Simulation summary

Formula	Space group	Theory	Result
monoclinic C₁₃H₁₀Br₂N₂	C2/c	r²SCAN+rVV10 shifted to the HSE06 gap	refractive index at long wavelengths 1.81; electronic permittivity 3.28; refractive index at 589 nm 1.86; birefringence at long wavelengths 0.321; birefringence at 589 nm 0.376; Abbe number 23
C6H7Br2N	P21/c	r²SCAN+rVV10	distance to the next valence band 0.00 eV
trigonal ZrTaTe₄	P-3m1	r²SCAN+rVV10	mean Bader charge (Zr) 1.69 e; mean Bader charge (Ta) 1.34 e; mean Bader charge (Te) -0.76 e
rhombohedral CeIrH₆	R-3m	r²SCAN	mean Bader basin volume (Ce) 19.2 Å³; mean Bader basin volume (Ir) 18.7 Å³; mean Bader basin volume (H) 5.9 Å³
tetragonal BaCd₂Ge₂	I4/mmm	r²SCAN	unscreened plasma energy of free electrons 3.22 eV; least unscreened plasma energy over polarisations 2.83 eV; lowest plasmon 11.16 eV; sunlight absorbed by an opaque piece 48 %; daylight through a 10 nm film 24 %; width of hyperbolic range 0.00 eV
orthorhombic CoGe	Pnma	r²SCAN	electron mass (along c) 1.7 m_e; electron mass (along b) 1.8 m_e; electron mass (along a) 3.2 m_e
orthorhombic Ni₅CuIn₂	Pbam	r²SCAN	states at the Fermi level per eV per atom of its element (Ni 3d) 0.81; states at the Fermi level per eV per atom of its element (Cu 3d) 0.11; states at the Fermi level per eV per atom of its element (In 5s) 0.11; states at the Fermi level per eV per atom of its element (In 5p) 0.13
La3Zn4In4	Immm	r²SCAN	electrons per atom (filled shells, La 5d) 2.4; band centre from the Fermi level (filled shells, La 5d) -1.77 eV; electrons per atom (filled shells, La 4f) 0.1; band centre from the Fermi level (filled shells, La 4f) -1.32 eV; electrons per atom (filled shells, Zn 3d) 9.9; band centre from the Fermi level (filled shells, Zn 3d) -7.37 eV
orthorhombic MgScInS₄	Imma	r²SCAN shifted to the HSE06 gap	refractive index at 589 nm (along a) 2.57; refractive index at 589 nm (along b) 2.61; refractive index at 589 nm (along c) 2.59
orthorhombic Gd₂FeSbO₇	Imma	r²SCAN+U	field gradient Vzz (Fe) -5.76 ×10²¹ V/m²; field gradient's asymmetry (Fe) 0.81; field gradient Vzz (Sb) 13.0 ×10²¹ V/m²; field gradient's asymmetry (Sb) 0.34; quadrupole coupling size (Sb) 170 MHz; highest NQR line (Sb) 50.0 MHz
C26H24CdF2N8O10	P-1	r²SCAN+rVV10	field gradient Vzz (Cd) -10.0 ×10²¹ V/m²; field gradient's asymmetry (Cd) 0.56; field gradient Vzz (F) 28.7 ×10²¹ V/m²; field gradient's asymmetry (F) 0.07
orthorhombic La₃Sb₂S	Fddd	r²SCAN+rVV10	nearest neighbours (La–S) 3.07 Å; nearest neighbours (La–Sb) 3.16 Å
SrCu2SiP	I4mm	r²SCAN	interband ε2 (3 eV) 12; interband ε2 (5 eV) 8.4
trigonal Tl₂GeF₆	P-3m1	r²SCAN	electron effective mass 0.56 electron masses
monoclinic ZnC₂O₄N₄H₆	Pc	r²SCAN+rVV10	electron density of states mass 2.5 m_e; effective density of conduction states at 300 K 9.7e+19 per cm³; distance to the next conduction band 0.00 eV; hole mass 2.4 m_e; hole density of states mass 3.6 m_e; effective density of valence states at 300 K 1.7e+20 per cm³
tetragonal Ag₂CuAlS₄	I-4	HSE	sizes of the largest moments within atomic spheres (Cu) 0.36 μB; sizes of the largest moments within atomic spheres (S) 0.21 μB; sizes of the largest moments within atomic spheres (Ag) 0.15 μB